{"compound": "the aqueous cleavage of the Si-O bond of Si(NH2)2(OH)-OSiH3 (a cluster model of silicon oxynitride) by water (helped by H3PO4)", "system": "3 further explicit waters, etchant at 1 mol/L, associative path", "method": "LC-ωPBE-D3(BJ)/SMD//B3LYP-D4", "remark": "this method missed its lab check", "Gibbs free energy of the fourth intermediate (adduct) relative to the separated reactants at 25 °C [kJ mol⁻¹]": -57.0, "ΔG of TS5 (Si–O cleavage) vs. separated reactants at 25 °C [kJ mol⁻¹]": -25.7, "relative Gibbs energy of intermediate 5 (adduct, 25 °C, separated reactants = 0) [kJ mol⁻¹]": -57.5, "Gibbs energy of the sixth transition state relative to the separated reactants (Si-O forms, 25 °C) [kJ/mol]": -9.3, "G_rel of intermediate 6 (adduct, 25 °C, zero at isolated reactants) [kJ mol⁻¹]": -44.9, "Gibbs free energy of intermediate 7 (adduct) relative to the separated reactants at 25 °C [kJ mol⁻¹]": -34.5}
{"compound": "Si-N bond breaking by H2O (H₃PO₄-assisted, aqueous, Si3N4 cluster model SiF₃-NHSiH₃)", "system": "3 additional explicit H₂O, etchant at 1 mol L⁻¹, associative reaction path", "method": "DLPNO-CCSD(T)/CBS//B3LYP-D4 plus ωB97M-V/SMD solvation", "remark": "this method missed its lab check", "Gibbs free energy of the fourth intermediate (adduct) relative to the separated reactants at 25 °C [kJ mol⁻¹]": -14.8, "ΔG of TS5 (Si–O cleavage) vs. separated reactants at 25 °C [kJ mol⁻¹]": 17.8, "relative Gibbs energy of intermediate 5 (adduct, 25 °C, separated reactants = 0) [kJ mol⁻¹]": -1.9, "ΔGPC relative to isolated reactants (T = 25 °C) [kJ mol⁻¹]": -10.7}